[DFT-PBE] potarite (HgPd), biaxially strained by +1.5% in the (001) plane: strain normal to the (001) plane = -2.141 %